Formula	Space group	Functional	Remark	Result
ZnBe2Se3	Cc	HSE06	-	theoretical minimum direct energy gap 3.83 eV; theoretical Eg^SOC 3.40 eV
film of cubic LaMg (100) on trigonal BaSb₂O₆ (101̄1)	-	r²SCAN+rVV10	this method failed a lab check: work of separation	ideal work of separation 4.65 J m-2
cubic LiZnN (110) on top of cubic Si (110), lattice match 2	-	r²SCAN+rVV10 with HSE06 band edges	-	valence band lineup (LiZnN measured from Si) -0.692 eV; conduction band lineup (LiZnN measured from Si) 0.0913 eV
film of rhombohedral KErS₂ (101̄4) on hexagonal MoTe₂ (0001), lattice match 2	-	r²SCAN+rVV10	-	ideal work of separation 0.311 J m-2; shortest film–substrate distance 3.52 Å; interface dipole potential step ΔV -0.224 eV
cubic Ag (100)/monoclinic ZrSe₃ (001) contact	-	r²SCAN+rVV10 with HSE06 band edges	this method failed a lab check: a barrier's change between two metals on one substrate	ΦBn 0.219 eV; ΦBp 0.727 eV
film of cubic LaZn (111) on tetragonal ThSiO₄ (110)	-	r²SCAN+rVV10	-	shortest film–substrate distance 2.34 Å; interface dipole potential step ΔV 0.0488 eV
cubic NiO (100) on top of tetragonal SrS₂ (112)	-	r²SCAN+rVV10 with HSE06 band edges	-	valence band lineup (NiO measured from SrS₂) -1.23 eV; conduction band lineup (NiO measured from SrS₂) 1.02 eV
cubic TiN (100)/cubic HfPdSn (100) contact	-	r²SCAN+rVV10 with HSE06 band edges	this method failed a lab check: a barrier's change between two metals on one substrate	ΦBn 0.301 eV; ΦBp 0.280 eV
film of orthorhombic K₂PtS₂ (013) on rhombohedral GeSb₂Te₄ (0001)	-	r²SCAN+rVV10	-	ideal work of separation 0.462 J m-2; shortest film–substrate distance 3.11 Å; interface dipole potential step ΔV -0.817 eV
Pmc21 AlInN2(110) [wurtzite (10-10)] on P21/c HfO2(10-1)	-	r²SCAN+rVV10 with HSE06 band edges	-	valence band lineup (AlInN₂ measured from HfO₂) 1.02 eV; conduction band lineup (AlInN₂ measured from HfO₂) -2.13 eV
film of rhombohedral SrCN₂ (011̄2) on cubic Mg₂Ge (110), lattice match 2	-	r²SCAN+rVV10	-	ideal work of separation 0.808 J m-2; shortest film–substrate distance 2.08 Å; interface dipole potential step ΔV -1.82 eV
orthorhombic GeSe₂Sr	Pmc2₁	r²SCAN+rVV10	-	bulk modulus 43 GPa
film of tetragonal Sr₂TiO₄ (001) on cubic NbRuSb (100)	-	r²SCAN+rVV10	-	ideal work of separation 0.971 J m-2; shortest film–substrate distance 2.06 Å; interface dipole potential step ΔV -1.95 eV
1L-Sb₂Te₃/Pd (110)	-	r²SCAN+rVV10	the sheet didn't stay whole	rigid work of separation 3.81 J m-2; interlayer spacing at the contact 1.52 Å; contact work function 4.85 eV; shift of the vacuum level caused by the 2D overlayer -0.120 eV
Pm-3m SrTiO3(110) on I-42d CuInS2(110)	-	r²SCAN+rVV10	-	ideal work of separation 1.15 J m-2; shortest film–substrate distance 2.23 Å; interface dipole potential step ΔV -0.928 eV
film of hexagonal Zr (0001) on rhombohedral NaLuS₂ (0001), lattice match 3	-	r²SCAN+rVV10	-	shortest film–substrate distance 3.12 Å; interface dipole potential step ΔV 2.09 eV
P42/mnm MgF2(100) on R-3 ZnSnF6(11-20)	-	r²SCAN+rVV10 with HSE06 band edges	-	valence band lineup (MgF₂ measured from ZnSnF₆) 0.0522 eV; conduction band lineup (MgF₂ measured from ZnSnF₆) 3.36 eV
cubic Gd₃Ga₅O₁₂ (110) on top of cubic InP (110)	-	r²SCAN+rVV10 with HSE06 band edges	4f levels left out	valence band lineup (Gd₃Ga₅O₁₂ measured from InP) -2.34 eV; conduction band lineup (Gd₃Ga₅O₁₂ measured from InP) 1.48 eV
Mo₃Ni on a-Al₂O₃	-	r²SCAN with HSE06 band edges	a learned potential made the glass; doubtful	ΦBp 4.18 eV
Fm-3m NaCl(100) on P4/nmm Bi2OS2(001)	-	r²SCAN+rVV10	-	ideal work of separation 0.520 J m-2; shortest film–substrate distance 2.91 Å; interface dipole potential step ΔV -0.283 eV
hexagonal Os (0001)/tetragonal AlInAs₂ (100) [zincblende (110)] contact	-	r²SCAN+rVV10 with HSE06 band edges	this method failed a lab check: a barrier's change between two metals on one substrate	ΦBn 0.148 eV; ΦBp 1.25 eV
Mg contact on AlAs (001)	-	r²SCAN with HSE06 band edges	this method failed a lab check: a barrier's change between two contacts on one III–V crystal; this method failed a lab check: a barrier's change between two nitrides or other such compounds on Si or Ge	ΦBn 0.764 eV; ΦBp 1.23 eV
Ti in Cu at 900 K	-	r2SCAN	-	Gibbs energy of GB segregation -0.402 eV; segregation energy at the most favorable site -0.527 eV; ΔV per solute atom 5.16 Å³
film of cubic AlAs (110) on tetragonal Cu₂CdGeSe₄ (001), lattice match 2	-	r²SCAN+rVV10	-	ideal work of separation 0.411 J m-2; shortest film–substrate distance 2.36 Å; interface dipole potential step ΔV -0.160 eV
orthorhombic Ta₃N₅ (110) on top of cubic MgAl₂O₄ (111)	-	r²SCAN+rVV10 with HSE06 band edges	-	valence band lineup (Ta₃N₅ measured from MgAl₂O₄) 2.17 eV; conduction band lineup (Ta₃N₅ measured from MgAl₂O₄) -2.86 eV
orthorhombic PtF₄ (110) on top of hexagonal MoS₂ (0001), lattice match 2	-	r²SCAN+rVV10 with HSE06 band edges	-	valence band lineup (PtF₄ measured from MoS₂) -1.72 eV; conduction band lineup (PtF₄ measured from MoS₂) 0.137 eV
film of cubic Cu (100) on cubic Cu₃VSe₄ (100)	-	r²SCAN+rVV10	-	shortest film–substrate distance 2.47 Å; interface dipole potential step ΔV -0.154 eV
Fm-3m Rh(110) on Pna21 ZnSiN2(010)	-	r²SCAN+rVV10	-	shortest film–substrate distance 2.02 Å; interface dipole potential step ΔV -0.415 eV
orthorhombic Y₃TaO₇ (100) on top of rhombohedral CaCN₂ (011̄2)	-	r²SCAN+rVV10 with HSE06 band edges	-	valence band lineup (Y₃TaO₇ measured from CaCN₂) -0.983 eV; conduction band lineup (Y₃TaO₇ measured from CaCN₂) -0.772 eV
C2/c ZnSiO3(110) on Fm-3m Ar(111)	-	r²SCAN+rVV10	-	ideal work of separation 0.142 J m-2; shortest film–substrate distance 3.24 Å; interface dipole potential step ΔV 0.239 eV
film of cubic PbS (100) on orthorhombic Sr₂Si (001)	-	r²SCAN+rVV10	-	ideal work of separation 1.03 J m-2; shortest film–substrate distance 2.85 Å; interface dipole potential step ΔV 1.09 eV
film of cubic HoMg (100) on cubic Y₃Al₅O₁₂ (100)	-	r²SCAN+rVV10	-	shortest film–substrate distance 2.10 Å; interface dipole potential step ΔV 0.460 eV